First-principles data

1. GeBi2Sb2Te7 [P3m1], (0001) in-plane biaxial strain of +1.5%: rev-vdW-DF2 volume 33 Å³ per atom
2. HfPtSe4 [P2/m], +1.6% biaxial strain in the (100) plane, other dimensions held: optB88-vdW (remark: doubtful: the gap is so narrow that the bands may be crossed or inverted) theoretical smallest direct gap 0.512 eV
3. bcc Na: LDA+SOC density of states within about 0.2 eV of the Fermi level 0.447 states/eV per atom, mean Fermi velocity 10.98 10⁵ m/s
4. ZnLiAgS2 [I-4m2]: WC volume 17 Å³ per atom
5. NbHfO4 [Cmmm]: GGA-PBEsol formation energy -3.0 eV per atom
6. Ge3N4 [I-43d]: GGA-PBE theoretical smallest direct gap 1.958 eV
7. NbSF2 [P4/mmm], (001) in-plane biaxial strain of -4.5%: SevenNet-l3i5 (machine-learned potential) energy relative to the unstrained cell 72.50 meV/atom, mean in-plane stress, positive in tension -14.07 GPa
8. B2 PtMn: DFT-LDA (remark: not the ground state) magnetic moment 2.2 μB per atom